{"compound": "hydrogen adatom on oxygen-precovered molybdenum (110) (10.7 × 10¹⁴ O atoms/cm²)", "system": "A = 1.12 nm²", "method": "rev-vdW-DF2", "remark": "the layer rearranges into a lower form than its reference; the layer has a lower arrangement that the search missed", "shortest adsorbate-to-substrate H–Mo bond distance [angstrom]": 1.88}